Task: estimate the PBEsol on HSE06 geometries result for Zr on Al's site in α-Al2O3 (space group R-3c) (charge -1, spin 1, about C3 symmetry, nucleus: Al with 6 O at 1.81 to 1.99 Å, 3.63 Å from the atom with the most spin, mean of 3 alike) (remark: the isotropic part lacks core polarization).
Answer: ²⁷Al isotropic hyperfine coupling constant 15.5 MHz and axial hyperfine coupling constant b of ²⁷Al with A∥ = a + 2b 0.59 MHz

Q: What does HSE06 hybrid DFT give for the N–H complex (N_i–H_i) in aluminium nitride (AlN) (charge -1, spin 1/2, about Cs symmetry, nucleus: Al with 5 N at 1.92 to 1.99 Å, 1.94 Å from the atom with the most spin, mean of 2 alike) (remark: this charge is never the stable one; the isotropic part lacks core polarization)?
A: The ²⁷Al isotropic hyperfine coupling constant is -26.5 MHz and the axial hyperfine coupling constant b of ²⁷Al with A∥ = a + 2b is 2.37 MHz.